DFT results

crystal  symmetry  case  method  E_f [eV]
CsRb3K2Bi2  P3m1, trigonal  neutral K-on-Rb antisite (next to 4 Bi, 1 Cs, 3 K and 3 Rb), vs. pure elements, 32 atoms/cell  PET-OMat-S (machine-learned potential)  0.0